Relaxed structures from a DFT study of AlH(CH3)2 adsorbed on Al-terminated Al3Ta(110) precovered with 17.2 F per nm²

They can include metastable forms and reference structures, such as a clean host or a free molecule. Learned potentials proposed many of the starting structures, and made any amorphous part.

A slab (Al67C2F24H7Ta18), relaxed in rev-vdW-DF2 with the first 48 atoms held:
118
Lattice="10.8783 0 0 -2.7196 12.8247 0 0 0 27.5" pbc="T T F"
Al 1.36 2.138 6
Al 4.079 2.138 6
Al 6.799 2.138 6
Al 9.518 2.138 6
Al -1.36 6.412 6
Al 1.36 6.412 6
Al 4.079 6.412 6
Al 6.799 6.412 6
Al -1.36 10.687 6
Al 1.36 10.687 6
Al 4.079 10.687 6
Al 6.799 10.687 6
Al 0 0 7.36
Ta 2.72 0 7.36
Al 5.439 0 7.36
Ta 8.159 0 7.36
Ta 0 4.275 7.36
Al 2.72 4.275 7.36
Ta 5.439 4.275 7.36
Al 8.159 4.275 7.36
Al 0 8.55 7.36
Ta 2.72 8.55 7.36
Al 5.439 8.55 7.36
Ta 8.159 8.55 7.36
Al 1.36 2.138 8.72
Al 4.079 2.138 8.72
Al 6.799 2.138 8.72
Al 9.518 2.138 8.72
Al -1.36 6.412 8.72
Al 1.36 6.412 8.72
Al 4.079 6.412 8.72
Al 6.799 6.412 8.72
Al -1.36 10.687 8.72
Al 1.36 10.687 8.72
Al 4.079 10.687 8.72
Al 6.799 10.687 8.72
Ta 0 0 10.079
Al 2.72 0 10.079
Ta 5.439 0 10.079
Al 8.159 0 10.079
Al 0 4.275 10.079
Ta 2.72 4.275 10.079
Al 5.439 4.275 10.079
Ta 8.159 4.275 10.079
Ta 0 8.55 10.079
Al 2.72 8.55 10.079
Ta 5.439 8.55 10.079
Al 8.159 8.55 10.079
Al 4.067 2.129 11.45
Al 9.497 6.421 11.442
Al 1.336 2.131 11.456
Al 6.782 2.142 11.458
Al 4.103 6.414 11.535
Al 1.35 6.451 11.504
Al -1.385 10.721 11.455
Al 1.372 10.723 11.457
Al 4.055 10.66 11.469
Al 6.761 10.692 11.466
Al 9.499 2.099 11.63
Al 6.811 6.4 11.554
Ta 2.668 0.022 12.735
Ta 5.486 4.267 12.693
Ta 8.158 8.557 12.691
Ta 5.322 12.769 12.714
Al 5.364 0.047 12.827
Al 2.597 4.249 12.787
Ta -0.024 4.325 12.824
Ta 2.815 8.529 12.833
Al -0.143 8.713 12.787
Al 5.507 8.699 12.841
Al 8.132 4.337 12.857
Al 8.041 12.628 12.998
F 3.823 3.714 14.025
F 1.118 8.829 14.035
Al 1.165 1.989 14.186
Al 6.985 2.032 14.172
Al -1.306 6.554 14.171
Al 3.874 10.842 14.204
F 8.462 10.367 14.304
F 5.399 5.498 14.527
F 0.046 11.489 14.511
Al 4.318 6.915 14.632
Al 3.838 1.307 14.871
Al 1.168 5.357 15.011
F 3.245 8.311 15.013
Al 9.742 3.342 15.066
Al 7.259 7.817 15.122
F 5.451 2.066 15.268
F 2.925 5.925 15.301
F 2.39 10.863 15.259
Al 5.971 12.26 15.356
F -0.148 1.879 15.548
F 8.076 2.752 15.454
F 0.09 6.76 15.457
F 2.466 2.264 15.582
F 8.271 6.398 15.615
F 5.003 10.661 15.614
F 5.623 7.51 15.852
F -0.477 9.612 16.013
Al -2.047 10.465 15.996
F 3.925 0.146 16.224
Al 0.735 11.178 16.166
F 7.394 11.521 16.251
F 7.869 8.984 16.428
F 8.11 0.381 16.617
H 1.302 4.716 16.563
F 9.784 4.078 16.716
F -1.061 11.74 16.735
F 1.311 10.683 17.648
Al 0.234 4.488 17.933
H -0.801 6.838 18.046
H 1.014 2.033 18.051
C -0.193 6.217 18.721
C 0.833 2.839 18.778
H 0.714 6.795 18.96
H 1.767 2.993 19.341
H 0.082 2.473 19.496
H -0.753 6.097 19.662

A slab (Al67C2F24H7Ta18), relaxed in rev-vdW-DF2 with the first 48 atoms held:
118
Lattice="10.8783 0 0 -2.7196 12.8247 0 0 0 27.5" pbc="T T F"
Al 1.36 2.138 6
Al 4.079 2.138 6
Al 6.799 2.138 6
Al 9.518 2.138 6
Al -1.36 6.412 6
Al 1.36 6.412 6
Al 4.079 6.412 6
Al 6.799 6.412 6
Al -1.36 10.687 6
Al 1.36 10.687 6
Al 4.079 10.687 6
Al 6.799 10.687 6
Al 0 0 7.36
Ta 2.72 0 7.36
Al 5.439 0 7.36
Ta 8.159 0 7.36
Ta 0 4.275 7.36
Al 2.72 4.275 7.36
Ta 5.439 4.275 7.36
Al 8.159 4.275 7.36
Al 0 8.55 7.36
Ta 2.72 8.55 7.36
Al 5.439 8.55 7.36
Ta 8.159 8.55 7.36
Al 1.36 2.138 8.72
Al 4.079 2.138 8.72
Al 6.799 2.138 8.72
Al 9.518 2.138 8.72
Al -1.36 6.412 8.72
Al 1.36 6.412 8.72
Al 4.079 6.412 8.72
Al 6.799 6.412 8.72
Al -1.36 10.687 8.72
Al 1.36 10.687 8.72
Al 4.079 10.687 8.72
Al 6.799 10.687 8.72
Ta 0 0 10.079
Al 2.72 0 10.079
Ta 5.439 0 10.079
Al 8.159 0 10.079
Al 0 4.275 10.079
Ta 2.72 4.275 10.079
Al 5.439 4.275 10.079
Ta 8.159 4.275 10.079
Ta 0 8.55 10.079
Al 2.72 8.55 10.079
Ta 5.439 8.55 10.079
Al 8.159 8.55 10.079
Al 9.491 6.407 11.441
Al 4.073 10.655 11.449
Al 1.349 2.153 11.46
Al 4.051 2.156 11.476
Al 1.355 6.456 11.464
Al -1.378 10.728 11.465
Al 1.393 10.732 11.473
Al 6.784 10.669 11.484
Al 9.503 2.107 11.623
Al 6.787 2.152 11.57
Al 4.13 6.426 11.573
Al 6.798 6.392 11.569
Ta 2.698 0.029 12.747
Ta 8.168 8.537 12.694
Ta 5.355 12.737 12.697
Al 5.39 0.109 12.834
Ta 5.402 4.243 12.759
Ta 0.004 4.34 12.805
Al 8.14 4.307 12.846
Al 2.659 4.427 12.764
Ta 2.812 8.532 12.838
Al -0.135 8.725 12.791
Al 5.512 8.669 12.836
Al 8.083 12.712 12.966
F 1.119 8.82 14.048
Al 3.844 10.814 14.144
Al 1.265 2.051 14.173
Al -1.277 6.537 14.162
F 8.472 10.306 14.354
F 4.697 3.119 14.461
F 0.047 11.499 14.509
F 5.393 5.445 14.608
Al 4.305 6.852 14.61
Al 7.338 1.236 14.854
Al 4.049 1.462 14.9
Al 9.791 3.362 15.026
Al 1.21 5.344 15.011
F 3.243 8.268 14.992
Al 7.269 7.743 15.107
Al 6.175 11.896 15.109
F 2.419 10.946 15.282
F 2.948 5.896 15.391
F -0.078 1.919 15.527
F 2.541 2.372 15.503
F 8.134 2.735 15.457
F 0.113 6.736 15.459
F 5.037 10.506 15.537
F 8.284 6.328 15.594
F 5.794 1.426 15.707
F 5.626 7.499 15.826
F -0.388 9.59 16.035
Al -1.985 10.347 16.034
F 3.752 0.234 16.218
Al 0.738 11.259 16.168
F 8.136 0.271 16.252
F 7.388 11.357 16.315
F 7.945 8.864 16.449
H 1.309 4.674 16.558
F 9.793 4.088 16.69
F -1.092 11.685 16.755
F 1.336 10.803 17.657
Al 0.239 4.476 17.914
H 1.052 2.031 18.046
H -0.737 6.854 18.036
C -0.171 6.203 18.718
C 0.801 2.819 18.772
H 0.745 6.749 18.997
H 0.008 2.424 19.428
H 1.688 2.979 19.405
H -0.763 6.082 19.639

A slab (Al67C2F24H7Ta18), relaxed in rev-vdW-DF2 with the first 48 atoms held:
118
Lattice="10.8783 0 0 -2.7196 12.8247 0 0 0 27.5" pbc="T T F"
Al 1.36 2.138 6
Al 4.079 2.138 6
Al 6.799 2.138 6
Al 9.518 2.138 6
Al -1.36 6.412 6
Al 1.36 6.412 6
Al 4.079 6.412 6
Al 6.799 6.412 6
Al -1.36 10.687 6
Al 1.36 10.687 6
Al 4.079 10.687 6
Al 6.799 10.687 6
Al 0 0 7.36
Ta 2.72 0 7.36
Al 5.439 0 7.36
Ta 8.159 0 7.36
Ta 0 4.275 7.36
Al 2.72 4.275 7.36
Ta 5.439 4.275 7.36
Al 8.159 4.275 7.36
Al 0 8.55 7.36
Ta 2.72 8.55 7.36
Al 5.439 8.55 7.36
Ta 8.159 8.55 7.36
Al 1.36 2.138 8.72
Al 4.079 2.138 8.72
Al 6.799 2.138 8.72
Al 9.518 2.138 8.72
Al -1.36 6.412 8.72
Al 1.36 6.412 8.72
Al 4.079 6.412 8.72
Al 6.799 6.412 8.72
Al -1.36 10.687 8.72
Al 1.36 10.687 8.72
Al 4.079 10.687 8.72
Al 6.799 10.687 8.72
Ta 0 0 10.079
Al 2.72 0 10.079
Ta 5.439 0 10.079
Al 8.159 0 10.079
Al 0 4.275 10.079
Ta 2.72 4.275 10.079
Al 5.439 4.275 10.079
Ta 8.159 4.275 10.079
Ta 0 8.55 10.079
Al 2.72 8.55 10.079
Ta 5.439 8.55 10.079
Al 8.159 8.55 10.079
Al 9.535 2.11 11.357
Al 1.403 2.114 11.508
Al 4.103 2.148 11.53
Al 4.043 6.428 11.541
Al 6.798 6.426 11.529
Al 9.495 6.401 11.544
Al 1.315 10.723 11.474
Al 4.091 10.686 11.49
Al 6.818 10.672 11.486
Al 6.834 2.13 11.555
Al 1.353 6.399 11.572
Al -1.361 10.686 11.557
Ta 2.769 0.003 12.733
Ta 5.505 4.259 12.746
Ta 8.094 8.571 12.684
Ta 2.592 8.685 12.73
Al 0.063 0.034 12.825
Ta 0.033 4.163 12.769
Al 8.206 4.285 12.798
Al 2.702 12.8 12.786
Ta 5.511 12.763 12.756
Al 2.773 4.374 12.89
Al -0.102 8.388 12.917
Al 5.337 8.201 13.166
Al 9.582 2.141 13.952
Al 1.124 10.536 14.358
F 6.202 11.73 14.524
F 7.011 0.338 14.592
Al 4.496 2.632 14.597
F 2.865 1.792 14.729
F -0.123 5.444 14.66
F 0.135 12.008 14.681
Al 1.241 2.7 14.774
F 5.187 7.21 14.792
Al 6.8 10.074 14.815
Al 4.581 5.457 15.007
Al 2.091 7.456 15.044
Al 3.61 9.652 15.024
F 8.522 10.898 15.033
Al 7.025 4.521 15.159
Al -1.721 9.141 15.235
F 8.833 1.688 15.548
F 2.472 10.983 15.573
F 3.031 6.039 15.654
F -0.063 9.754 15.667
F 0.656 1.26 15.832
F 5.288 1.518 15.797
F 8.497 5.303 15.81
F 5.169 9.969 15.784
F 4.03 3.798 15.908
Al 7.095 1.341 16.065
Al -0.72 6.04 16.184
F 0.825 7.065 16.218
F -1.513 7.618 16.24
F 7.089 3.131 16.325
H 1.378 3.423 16.326
F 5.922 5.425 16.279
F 2.982 8.526 16.298
F 7.552 9.217 16.253
F 7.245 0.449 17.441
H 3.2 0.676 17.431
Al 1.029 2.059 17.481
F -0.454 5.226 17.601
H 9.508 2.883 17.977
C 2.749 1.4 18.128
H 3.48 2.213 18.267
C 10.246 2.239 18.474
H 9.787 1.248 18.625
H 2.634 0.895 19.099
H -0.447 2.672 19.468

A slab (Al67C2F24H7Ta18), relaxed in rev-vdW-DF2 with the first 48 atoms held:
118
Lattice="10.8783 0 0 -2.7196 12.8247 0 0 0 27.5" pbc="T T F"
Al 1.36 2.138 6
Al 4.079 2.138 6
Al 6.799 2.138 6
Al 9.518 2.138 6
Al -1.36 6.412 6
Al 1.36 6.412 6
Al 4.079 6.412 6
Al 6.799 6.412 6
Al -1.36 10.687 6
Al 1.36 10.687 6
Al 4.079 10.687 6
Al 6.799 10.687 6
Al 0 0 7.36
Ta 2.72 0 7.36
Al 5.439 0 7.36
Ta 8.159 0 7.36
Ta 0 4.275 7.36
Al 2.72 4.275 7.36
Ta 5.439 4.275 7.36
Al 8.159 4.275 7.36
Al 0 8.55 7.36
Ta 2.72 8.55 7.36
Al 5.439 8.55 7.36
Ta 8.159 8.55 7.36
Al 1.36 2.138 8.72
Al 4.079 2.138 8.72
Al 6.799 2.138 8.72
Al 9.518 2.138 8.72
Al -1.36 6.412 8.72
Al 1.36 6.412 8.72
Al 4.079 6.412 8.72
Al 6.799 6.412 8.72
Al -1.36 10.687 8.72
Al 1.36 10.687 8.72
Al 4.079 10.687 8.72
Al 6.799 10.687 8.72
Ta 0 0 10.079
Al 2.72 0 10.079
Ta 5.439 0 10.079
Al 8.159 0 10.079
Al 0 4.275 10.079
Ta 2.72 4.275 10.079
Al 5.439 4.275 10.079
Ta 8.159 4.275 10.079
Ta 0 8.55 10.079
Al 2.72 8.55 10.079
Ta 5.439 8.55 10.079
Al 8.159 8.55 10.079
Al 4.067 2.129 11.449
Al 9.497 6.421 11.442
Al 1.336 2.131 11.456
Al 6.782 2.142 11.458
Al 4.104 6.414 11.535
Al 1.351 6.451 11.504
Al -1.385 10.721 11.455
Al 1.372 10.723 11.457
Al 4.055 10.66 11.469
Al 6.761 10.692 11.466
Al 9.499 2.099 11.63
Al 6.811 6.4 11.554
Ta 2.668 0.022 12.735
Ta 5.487 4.267 12.693
Ta 8.158 8.557 12.691
Ta 5.322 12.769 12.714
Al 5.364 0.047 12.827
Al 2.597 4.25 12.786
Ta -0.023 4.324 12.825
Ta 2.815 8.529 12.833
Al -0.143 8.712 12.787
Al 5.507 8.699 12.841
Al 8.133 4.337 12.857
Al 8.041 12.628 12.998
F 3.823 3.713 14.025
F 1.118 8.83 14.035
Al 1.165 1.989 14.186
Al 6.986 2.032 14.172
Al -1.306 6.554 14.171
Al 3.874 10.842 14.204
F 8.462 10.366 14.304
F 5.399 5.497 14.527
F 0.046 11.488 14.511
Al 4.318 6.914 14.632
Al 3.839 1.307 14.871
Al 1.169 5.354 15.013
F 3.244 8.31 15.013
Al 9.742 3.343 15.066
Al 7.26 7.816 15.123
F 5.451 2.066 15.268
F 2.926 5.924 15.303
F 2.39 10.863 15.259
Al 5.971 12.26 15.356
F -0.149 1.879 15.546
F 8.076 2.754 15.455
F 0.092 6.759 15.454
F 2.467 2.263 15.581
F 8.274 6.397 15.615
F 5.002 10.662 15.615
F 5.623 7.51 15.852
F -0.477 9.611 16.014
Al -2.047 10.465 15.996
F 3.925 0.146 16.224
Al 0.735 11.178 16.166
F 7.393 11.521 16.251
F 7.869 8.984 16.428
F 8.111 0.381 16.617
H 1.305 4.713 16.567
F 9.786 4.08 16.716
F -1.061 11.74 16.734
F 1.31 10.684 17.648
Al 0.24 4.465 17.937
H 0.993 2 18.032
H -0.455 6.95 18.021
C 0.838 2.807 18.763
C -0.189 6.178 18.759
H 1.787 2.95 19.304
H 0.657 6.566 19.347
H 0.1 2.448 19.499
H -1.038 6.071 19.453

A slab (Al67C2F24H7Ta18), relaxed in rev-vdW-DF2 with the first 48 atoms held:
118
Lattice="10.8783 0 0 -2.7196 12.8247 0 0 0 27.5" pbc="T T F"
Al 1.36 2.138 6
Al 4.079 2.138 6
Al 6.799 2.138 6
Al 9.518 2.138 6
Al -1.36 6.412 6
Al 1.36 6.412 6
Al 4.079 6.412 6
Al 6.799 6.412 6
Al -1.36 10.687 6
Al 1.36 10.687 6
Al 4.079 10.687 6
Al 6.799 10.687 6
Al 0 0 7.36
Ta 2.72 0 7.36
Al 5.439 0 7.36
Ta 8.159 0 7.36
Ta 0 4.275 7.36
Al 2.72 4.275 7.36
Ta 5.439 4.275 7.36
Al 8.159 4.275 7.36
Al 0 8.55 7.36
Ta 2.72 8.55 7.36
Al 5.439 8.55 7.36
Ta 8.159 8.55 7.36
Al 1.36 2.138 8.72
Al 4.079 2.138 8.72
Al 6.799 2.138 8.72
Al 9.518 2.138 8.72
Al -1.36 6.412 8.72
Al 1.36 6.412 8.72
Al 4.079 6.412 8.72
Al 6.799 6.412 8.72
Al -1.36 10.687 8.72
Al 1.36 10.687 8.72
Al 4.079 10.687 8.72
Al 6.799 10.687 8.72
Ta 0 0 10.079
Al 2.72 0 10.079
Ta 5.439 0 10.079
Al 8.159 0 10.079
Al 0 4.275 10.079
Ta 2.72 4.275 10.079
Al 5.439 4.275 10.079
Ta 8.159 4.275 10.079
Ta 0 8.55 10.079
Al 2.72 8.55 10.079
Ta 5.439 8.55 10.079
Al 8.159 8.55 10.079
Al 4.067 2.129 11.45
Al 9.497 6.421 11.442
Al 1.336 2.131 11.456
Al 6.782 2.142 11.458
Al 4.104 6.414 11.535
Al 1.35 6.451 11.504
Al -1.385 10.721 11.455
Al 1.372 10.723 11.457
Al 4.055 10.66 11.469
Al 6.761 10.692 11.466
Al 9.499 2.099 11.63
Al 6.811 6.4 11.554
Ta 2.668 0.022 12.734
Ta 5.486 4.267 12.693
Ta 8.158 8.557 12.691
Ta 5.322 12.769 12.714
Al 5.364 0.047 12.827
Al 2.597 4.25 12.787
Ta -0.023 4.325 12.824
Ta 2.815 8.529 12.833
Al -0.143 8.712 12.787
Al 5.507 8.699 12.841
Al 8.132 4.337 12.857
Al 8.041 12.628 12.998
F 3.823 3.713 14.024
F 1.117 8.83 14.035
Al 1.165 1.989 14.186
Al 6.986 2.032 14.172
Al -1.306 6.554 14.171
Al 3.874 10.842 14.204
F 8.462 10.367 14.304
F 5.4 5.497 14.527
F 0.046 11.488 14.511
Al 4.318 6.914 14.633
Al 3.839 1.308 14.87
Al 1.169 5.355 15.013
F 3.244 8.31 15.013
Al 9.741 3.343 15.066
Al 7.26 7.817 15.123
F 5.451 2.067 15.268
F 2.926 5.923 15.302
F 2.391 10.863 15.259
Al 5.971 12.26 15.356
F -0.149 1.88 15.547
F 8.076 2.752 15.454
F 0.091 6.759 15.456
F 2.466 2.264 15.581
F 8.273 6.398 15.615
F 5.003 10.661 15.614
F 5.623 7.51 15.852
F -0.477 9.612 16.014
Al -2.047 10.465 15.997
F 3.925 0.146 16.223
Al 0.735 11.179 16.166
F 7.393 11.521 16.251
F 7.868 8.984 16.428
F 8.11 0.381 16.617
H 1.304 4.712 16.567
F 9.783 4.081 16.715
F -1.061 11.741 16.733
F 1.311 10.685 17.648
Al 0.236 4.47 17.935
H 1.045 2.022 18.033
H -0.599 6.906 18.026
C -0.182 6.189 18.748
C 0.823 2.811 18.767
H 0.712 6.658 19.189
H 0.046 2.42 19.444
H 1.729 2.965 19.373
H -0.913 6.07 19.564

A slab (Al67C2F24H7Ta18), relaxed in rev-vdW-DF2 with the first 48 atoms held:
118
Lattice="10.8783 0 0 -2.7196 12.8247 0 0 0 27.5" pbc="T T F"
Al 1.36 2.138 6
Al 4.079 2.138 6
Al 6.799 2.138 6
Al 9.518 2.138 6
Al -1.36 6.412 6
Al 1.36 6.412 6
Al 4.079 6.412 6
Al 6.799 6.412 6
Al -1.36 10.687 6
Al 1.36 10.687 6
Al 4.079 10.687 6
Al 6.799 10.687 6
Al 0 0 7.36
Ta 2.72 0 7.36
Al 5.439 0 7.36
Ta 8.159 0 7.36
Ta 0 4.275 7.36
Al 2.72 4.275 7.36
Ta 5.439 4.275 7.36
Al 8.159 4.275 7.36
Al 0 8.55 7.36
Ta 2.72 8.55 7.36
Al 5.439 8.55 7.36
Ta 8.159 8.55 7.36
Al 1.36 2.138 8.72
Al 4.079 2.138 8.72
Al 6.799 2.138 8.72
Al 9.518 2.138 8.72
Al -1.36 6.412 8.72
Al 1.36 6.412 8.72
Al 4.079 6.412 8.72
Al 6.799 6.412 8.72
Al -1.36 10.687 8.72
Al 1.36 10.687 8.72
Al 4.079 10.687 8.72
Al 6.799 10.687 8.72
Ta 0 0 10.079
Al 2.72 0 10.079
Ta 5.439 0 10.079
Al 8.159 0 10.079
Al 0 4.275 10.079
Ta 2.72 4.275 10.079
Al 5.439 4.275 10.079
Ta 8.159 4.275 10.079
Ta 0 8.55 10.079
Al 2.72 8.55 10.079
Ta 5.439 8.55 10.079
Al 8.159 8.55 10.079
Al 1.278 2.081 11.356
Al 6.786 10.646 11.422
Al 4.018 10.698 11.384
Al 1.337 10.771 11.425
Al 4.129 2.14 11.478
Al 4.073 6.44 11.495
Al 6.808 6.391 11.479
Al 9.479 2.094 11.643
Al 6.828 2.16 11.602
Al 9.495 6.352 11.562
Al -1.34 10.661 11.551
Al 1.374 6.381 11.673
Ta 0.04 4.169 12.645
Ta 2.729 0.093 12.682
Ta 5.491 4.337 12.676
Ta 8.151 8.563 12.702
Ta 2.695 8.654 12.704
Ta 5.412 12.655 12.674
Al 5.279 8.601 12.774
Al 7.99 12.68 12.819
Al 2.617 3.727 12.913
Al 5.471 0.226 13.016
Al 8.236 4.274 13.028
Al -0.093 8.323 12.958
F 0.992 9.565 13.957
F 1.005 0.021 14.148
F 6.444 8.491 14.122
Al 3.942 10.754 14.072
F 3.605 4.762 14.157
Al 3.302 6.594 14.411
F 0.108 7.408 14.681
Al 0.966 11.412 14.722
Al 8.583 1.317 14.811
Al 6.249 5.696 14.816
F 5.52 1.112 14.861
Al 0.545 2.813 14.884
F 2.828 8.229 14.88
Al -1.875 9.886 14.874
Al 5.895 2.961 14.976
Al 0.409 5.441 14.987
Al 9.022 7.202 14.98
Al 6.244 11.551 14.976
Al 3.465 1.312 15.059
F 2.571 10.93 15.347
F 4.779 6.592 15.445
F 10.084 1.906 15.641
F 2.031 6.024 15.572
F 5.056 10.336 15.552
F -0.464 10.709 15.602
F 1.852 1.87 15.717
F 7.486 2.424 15.704
F 7.431 6.65 15.715
F 7.726 10.851 15.724
F 4.232 2.757 15.836
F -1.074 5.915 15.979
F 0.901 12.725 16.143
F 0.607 4.055 16.21
F 6.115 4.466 16.227
F -1.791 8.587 16.179
F 5.935 12.818 16.201
H 3.455 4.773 17.954
H 5.919 2.644 18.216
H 8.523 4.642 18.285
H 4.338 6.276 18.324
Al 5.962 4.249 18.364
C 4.255 5.206 18.577
H 7.685 6.175 18.624
C 7.676 5.092 18.829
H 3.899 5.159 19.62
H 7.897 4.973 19.903

A slab (Al66F24Ta18), relaxed in rev-vdW-DF2 with the first 48 atoms held:
108
Lattice="10.8783 0 0 -2.7196 12.8247 0 0 0 27.5" pbc="T T F"
Al 1.36 2.138 6
Al 4.079 2.138 6
Al 6.799 2.138 6
Al 9.518 2.138 6
Al -1.36 6.412 6
Al 1.36 6.412 6
Al 4.079 6.412 6
Al 6.799 6.412 6
Al -1.36 10.687 6
Al 1.36 10.687 6
Al 4.079 10.687 6
Al 6.799 10.687 6
Al 0 0 7.36
Ta 2.72 0 7.36
Al 5.439 0 7.36
Ta 8.159 0 7.36
Ta 0 4.275 7.36
Al 2.72 4.275 7.36
Ta 5.439 4.275 7.36
Al 8.159 4.275 7.36
Al 0 8.55 7.36
Ta 2.72 8.55 7.36
Al 5.439 8.55 7.36
Ta 8.159 8.55 7.36
Al 1.36 2.138 8.72
Al 4.079 2.138 8.72
Al 6.799 2.138 8.72
Al 9.518 2.138 8.72
Al -1.36 6.412 8.72
Al 1.36 6.412 8.72
Al 4.079 6.412 8.72
Al 6.799 6.412 8.72
Al -1.36 10.687 8.72
Al 1.36 10.687 8.72
Al 4.079 10.687 8.72
Al 6.799 10.687 8.72
Ta 0 0 10.079
Al 2.72 0 10.079
Ta 5.439 0 10.079
Al 8.159 0 10.079
Al 0 4.275 10.079
Ta 2.72 4.275 10.079
Al 5.439 4.275 10.079
Ta 8.159 4.275 10.079
Ta 0 8.55 10.079
Al 2.72 8.55 10.079
Ta 5.439 8.55 10.079
Al 8.159 8.55 10.079
Al 1.276 2.081 11.353
Al 6.787 10.647 11.423
Al 4.02 10.698 11.384
Al 1.338 10.773 11.426
Al 4.13 2.141 11.471
Al 4.073 6.436 11.494
Al 6.807 6.388 11.481
Al 9.479 2.094 11.641
Al 6.828 2.162 11.597
Al 9.494 6.35 11.565
Al -1.339 10.664 11.553
Al 1.375 6.38 11.673
Ta 0.039 4.168 12.643
Ta 2.729 0.098 12.681
Ta 5.488 4.333 12.679
Ta 8.152 8.562 12.699
Ta 2.697 8.654 12.703
Ta 5.413 12.657 12.674
Al 5.281 8.592 12.775
Al 7.992 12.685 12.819
Al 2.618 3.717 12.915
Al 5.473 0.235 13.018
Al 8.23 4.265 13.036
Al -0.09 8.324 12.953
F 0.993 9.566 13.957
F 1.004 0.033 14.149
F 6.448 8.499 14.121
Al 3.942 10.755 14.068
F 3.607 4.752 14.165
Al 3.306 6.588 14.405
F 0.112 7.404 14.674
Al 0.968 11.416 14.712
F 5.51 1.12 14.825
Al 8.57 1.31 14.821
Al 0.538 2.81 14.879
Al 6.25 5.676 14.857
F 2.828 8.223 14.878
Al -1.866 9.886 14.864
Al 5.902 2.994 15.02
Al 0.408 5.441 14.976
Al 9.02 7.201 14.97
Al 6.25 11.544 14.966
Al 3.475 1.322 15.055
F 2.571 10.933 15.347
F 4.773 6.586 15.456
F 5.057 10.335 15.55
F 10.074 1.91 15.644
F 2.032 6.019 15.571
F -0.461 10.716 15.6
F 1.859 1.883 15.715
F 7.434 6.662 15.723
F 7.731 10.842 15.718
F 7.455 2.363 15.766
F 4.266 2.718 15.913
F -1.073 5.919 15.978
F 0.909 12.732 16.142
F 0.599 4.055 16.206
F 6.129 4.446 16.192
F -1.777 8.588 16.173
F 5.949 12.8 16.207
